| formula | symmetry | theory | remark | result |
|---|---|---|---|---|
| sodium lithium iron oxide Na2LiFe3O6 | #12 | PBEsol+DMFT | - | largest long-lived d-shell local moment in the paramagnetic state 4.727 Bohr magnetons; max. d-shell μ_inst 4.752 Bohr magnetons |
| tin platinum selenide Sn2PtSe6 | #162 | OFR2 | doubtful: it includes the strain energy of another functional's geometry | formation energy per atom -0.4 eV atom⁻¹ |
| Nb5Mo3 intermetallic | #123 | HSE06 hybrid DFT | - | formation energy per atom -0.1 eV atom⁻¹ |
| PbMg3SSe3 | #25 | DD-PBE0 | - | calculated minimum vertical band gap 2.721 eV |